Computed values

| crystal | case | theory | density of electronic states g(E) within roughly 0.2 eV on either side of the Fermi level [states/eV per atom] |
|---|---|---|---|
| anatase iridium oxide(110) surface | 8.2 Å slab | r²SCAN | 0.582 |